[B3LYP-D4/C-PCM] the third transition state in the aqueous cleavage of the Si-O bond of Si(OSiH3)(OH)F-OSiH3 (a cluster model of SiO2) by H3PO4 with H3O⁺, 3 further explicit waters, etchant at 1 mol/L, its parts already together, associative path; at this point: Si-O breaks: Si–O(leaving group) distance = 2.282 angstrom, magnitude of the imaginary vibrational frequency = 103 cm⁻¹
[HSE06] O vacancy plus H close to the interface between monoclinic-phase HfO2(001) and amorphous SiO2, z = 1.5 Å into m-HfO2, with z = 0 at interface 1 (remark: one site in one model; the passivant doesn't stay bonded at the defect; the defect moves or rebonds away from this site; its depth differs with its charge; this method missed its lab check): Fermi contact coupling of 177Hf at the atom carrying the most spin, charge state +2 = 258.7 MHz
[PBEsol] hexagonal indium nitride, substitutional Ta on the In site (Ta_In), q = +2 (remark: from a small supercell, whose images affect the defect strongly; the host's gap nearly or wholly closes in this functional): force constant k of the Ta–N stretch (4 nearest N atoms) = 15.6 eV/Å²
[r2SCAN] a Ga vacancy with added 2 H near the interface of pseudomorphic Al0.25Ga0.75N on GaN(0001), 4.2 Å into the Al0.25Ga0.75N from interface 1, the Ga face, (0001), of GaN against Al0.25Ga0.75N (remark: one site in one model; shallow levels aren't counted; a broken-symmetry spin state): stable charge state at the VBM of GaN = 1 e, stable charge state at the CBM of GaN = -1 e
[harmonic transition-state theory on r²SCAN+rVV10//rev-vdW-DF2] reaction Ti(N(CH3)2)2Cl2* → Ti(N(CH3)2)Cl2* + N(CH3)2* on Al-terminated γ-TiAl(110) precovered with 7.3 Cl per nm², simulation cell of 1.37 nm² in the surface plane (remark: the same calculation in rev-vdW-DF2 missed its lab check on clean surfaces' barriers; the layer has a lower arrangement that the search missed; the surface itself rearranges; counts from the reactant's rearranged layer; the top may be too high, as its layer is in a higher form than the reactant's; the search may have missed a lower arrangement of the layer; may include a further rebuilding of the surface; the layer is metastable; any barrier to entering the layer is left out; the slab's lower magnetic state isn't used; may be too fast, as any rise to the separated fragments isn't counted): log10 of the reactive uptake coefficient at 300 °C, excluding site blocking by the layer = -8.1
[rev-vdW-DF2] the reaction Rh(EtCp)(chd)* → Rh(cyclo[CH2CHCHCHCHCH])(EtCp)* + H* on Rh(211) precovered with 7.9 O per nm², 1.78 nm² cell, chd: 1,3-cyclohexadiene (remark: this method missed its lab check on clean surfaces' barriers; the layer rearranges into a higher form than its reference, and a lower one may exist): apparent activation energy relative to the gas-phase reactant = -0.21 eV, ΔE_a,app (covered − clean), with gas-phase reference states = 2.87 eV
[optB88-vdW//rev-vdW-DF2] CHOH* → COH* + H* on the Al-terminated Ni2Al3(10-11) surface (remark: the same calculation in rev-vdW-DF2 missed its lab check): forward barrier E_a,fwd, referenced to the adsorbed reactant = 1.54 eV
[r2SCAN] amorphous mixed oxide of indium, gallium and zinc in the atomic proportions 1:2:1, O atom (bonded to 1 In and 2 Ga; 3.45 Å from the defect) at an O vacancy holding one H (charge +1; as H on metal; the missing O was bonded to 1 In, 1 Ga and 1 Zn; nearest metals Zn at 2.0 Å, Ga at 2.0 Å, In at 2.9 Å, Ga at 3.1 Å and Ga at 3.2 Å) (remark: such values missed their lab check; a learned potential made the glass): ¹⁷O quadrupolar coupling constant C_Q = 5.11 MHz, electric field gradient asymmetry parameter = 0.65
[CCSD(T)//ωB97X-D3(BJ)] gas-phase dissociative ionization e⁻ + SiMe2(OtBu) → SiMe(OtBu) + CH3⁺ + 2 e⁻ (remark: not checked against measurements): thermodynamic energy threshold E_thr at 0 K = 11.98 eV
[ωB97M-V/C-PCM//B3LYP-D4] aqueous-phase scission of the silicon–nitrogen bond in Si(CH3)2(NH2)-NHSiH3 (a molecular model for SiCN) by the H2PO4⁻ ion, plus 3 explicit H2O, etchant conc. 1 M, proceeding associatively (remark: this method missed its lab check): reactant-complex free energy at 25 °C, referenced to the free reactants = 22.8 kJ mol⁻¹, free energy of the Si–O bond-forming transition state TS1 relative to the isolated reactants at 25 °C = 62.1 kJ mol⁻¹, free energy of intermediate 1 (adduct) at 25 °C with respect to the separated reactants = 8.8 kJ mol⁻¹, G(TS2) − G(separated reactants) for H transfer at 25 °C = 26.6 kJ mol⁻¹, Gibbs free energy change from the separated reactants to the second intermediate, an adduct, at 25 °C = 12.7 kJ mol⁻¹, ΔG(TS3, Si–N cleavage) vs. separated reactants at 25 °C = 22.4 kJ mol⁻¹
[r²SCAN+rVV10//rev-vdW-DF2] reaction Ir(C2H4)2(acac)* + O* → Ir(CH3C(O)CC(CH3)O)(C2H4)2* + OH* on Ir(111) precovered with 7.4 O per nm², 1.61 nm² cell, acac: acetylacetonate (remark: the same calculation in rev-vdW-DF2 missed its lab check on clean surfaces' barriers; the clean surface's cell may differ in width): ΔE_a,app (covered − clean), with gas-phase reference states = 1.32 eV
[DD-PBE0 on HSE06 geometries] HfO2 (Pca21), La on Hf's site next to interstitial H, charge -1, spin 1/2, about C1 symmetry, nucleus: O with 4 Hf at 2.10 to 2.29 Å and 1 H at 2.22 Å, 2.22 Å from the atom with the most spin (remark: this charge is never the stable one; the electron may be partly the host's own): isotropic part of the ¹⁷O hyperfine tensor = -32.0 MHz, anisotropic part b of the ¹⁷O hyperfine interaction (A∥ = a_iso + 2b) = -7.79 MHz, ¹⁷O quadrupole coupling constant = -1.37 MHz, N↑ − N↓ in the atom's Voronoi cell = 0.047 electrons
[r²SCAN+rVV10 + harmonic transition-state theory on rescaled r²SCAN geometries and vibrations] Ti2N (dititanium nitride) (P42/mnm), interstitial P (P_i) diffusion, kick-out configuration with P in place of N at the energy minimum, transport along the fastest axis [001], 1 bar P2 atmosphere, hypothetical dilute solution with no compound forming (remark: not checked against measurements; the lowest interstitial has a host atom off its site, which may take a high barrier to reach; in the undisturbed crystal it would dissolve less, bind to vacancies more strongly and perhaps move faster; one saddle of the network is mostly a move of host atoms, with an assumed prefactor; a lower path may have been missed; reaching this path from the most stable site may cost more; beyond the dilute limit, so only a formal value): base-10 logarithm of the permeability in atoms per meter per second at 100 °C = 14.0, base-10 logarithm of the permeability in atoms per meter per second at 400 °C = 15.1
[optB88-vdW//rev-vdW-DF2] NH2NH adsorbed on Mo(321) precovered with 3.0 (CH3)3CN per nm², 1.67 nm² cell (remark: the same calculation in rev-vdW-DF2 missed its lab check on clean surfaces; the layer rearranges into a lower form than its reference; the search may have missed a lower arrangement of the layer): E_form using NH3 gas and H2 gas as references = -0.04 eV
[HSE06] trigonal lithium niobate, substitutional Cd on the Li site (Cd_Li) (remark: this method missed its lab check on levels): zero-phonon energy for hole capture at a centre of charge 0 = 4.68 eV, Franck–Condon relaxation energy on hole trapping by the 0 charge state = 0.72 eV, average phonon energy ⟨ħω⟩ for hole trapping at a defect of charge 0 = 82 meV, lower bound on the Huang–Rhys factor S for hole capture in charge state 0 = 8.8, classical NMP hole-capture barrier (initial charge state 0) = 5.45 eV, PL peak position for radiative hole capture by the 0 charge state = 3.96 eV
[DD-PBE0 on HSE06 geometries] α-Al2O3 (R-3c), Si on Al's site next to Zr on Al's site, charge -1, spin 1/2, about C1 symmetry, nucleus: O with 4 Al at 1.88 to 1.97 Å, 3.42 Å from the atom with the most spin (remark: this charge is never the stable one): isotropic part of the ¹⁷O hyperfine tensor = -16.3 MHz, anisotropic part b of the ¹⁷O hyperfine interaction (A∥ = a_iso + 2b) = -1.44 MHz, ¹⁷O quadrupole coupling constant = 2.31 MHz, N↑ − N↓ in the atom's Voronoi cell = 0.021 electrons
[HSE06 (partly with r²SCAN force constants) + T-matrix and Boltzmann transport] zinc-blende ZnSe (F-43m), substitutional C on the Zn site (C_Zn), N_defect = 1E+20 cm-3, zero defect charge (remark: the same calculation in r2SCAN missed its lab check; from a small supercell, whose images affect the defect strongly): lattice thermal conductivity κ_L at 200 K = 11.5 W/(m·K), lattice thermal conductivity κ_L at 400 K = 6.90 W/(m·K), lattice thermal conductivity κ_L at 600 K = 4.84 W/(m·K)
[ωB97M-V/C-PCM//B3LYP-D4] aqueous etch step in which acid hydrolysis with H3O⁺ breaks the Si-N bond of Si(NH2)2-NH in silicon nitride modeled as the ring cluster Si(NH2)2NH(SiH2NH)3, 3 additional explicit water molecules, 1 M etchant, associative mechanism, second alternative to the lowest pathway found (remark: this method missed its lab check; ωB97M-V's Si-N barriers are far below those from measured etch rates): largest free energy barrier at 25 °C measured from the reactants or any preceding minimum = 72.1 kJ mol⁻¹
[r2SCAN] amorphous mixed oxide of indium, gallium and zinc in the atomic proportions 1:4:1, O atom (bonded to 1 In and 2 Ga at 1.82 to 2.14 Å), quenched sample no. 3, free of defects (remark: such values missed their lab check; a learned potential made the glass): ¹⁷O quadrupolar coupling constant C_Q = 5.45 MHz, electric field gradient asymmetry parameter = 0.35
[DD-PBE0 on HSE06 geometries] α-quartz silica, K–B defect pair (K_i–B_Si), charge +1, spin 1/2, about C1 symmetry, nucleus: K with 7 O at 2.44 to 2.93 Å, part of the defect, 2.44 Å from the atom with the most spin: C_Q(³⁹K) = 3.72 MHz, N↑ − N↓ in the atom's Voronoi cell = -0.001 electrons
[a mean-field microkinetic model on optB88-vdW//rev-vdW-DF2 (worse than guessing on published processes)] thermal ALD of Ru on Ru(0001) using Ru(CH2CHCHCH2)(CO)3 and H2, doses: 10 Pa for 2 s then 100 Pa for 10 s, with 5 s purges (remark: this model missed its lab check; the precursor already loosens a ligand as it lands; the model has no sink for the precursor's carbon, so any that stays limits growth; self-limited growth, with solid C favoured): net GPC (Ru, 300 °C) = 0.21 atoms/nm²
[r²SCAN+rVV10//rev-vdW-DF2] reaction Hf(HN(CH3)2)(N(CH3)2)(NH2)(Cp)* → Hf(N(CH3)2)(NH2)(Cp)* + HN(CH3)2* on Hf/N-terminated HfN(100) (remark: the same calculation in rev-vdW-DF2 missed its lab check; the barrier may be far too high, as the path may not begin at the reactant's lowest pose; no saddle, as the path falls straight to the products): proposed-path barrier height above the adsorbed initial state = 0.73 eV
[r²SCAN+rVV10] isolated slab with 6 metal-atom layers built from bulk P21/c HfO2 in the (111) orientation, Gd-doped in the first subsurface cation layer, 2 Gd on Hf sites and 1 oxygen vacancy per 49 Å², unpassivated (remark: not checked against measurements): average change in bond vectors upon doping, cation layer 1 counted from the surface near the dopants = 0.44 angstrom, average change in bond vectors upon doping, cation layer 2 counted from the surface near the dopants = 0.38 angstrom, average change in bond vectors upon doping, cation layer 3 counted from the surface near the dopants = 0.14 angstrom, average change in bond vectors upon doping, cation layer 4 counted from the surface near the dopants = 0.06 angstrom, average change in bond vectors upon doping, cation layer 5 counted from the surface near the dopants = 0.03 angstrom, average change in bond vectors upon doping, cation layer 6 counted from the surface near the dopants = 0.01 angstrom
[DD-RSH-CAM] Zn7MgSe8 (F-43m), substitutional Bi on the Se site (Bi_Se), ordered alloy, 16e, Zn×4 at 2.47 Å on average (remark: this method missed its lab check): lowest thermodynamically stable charge state = -1 e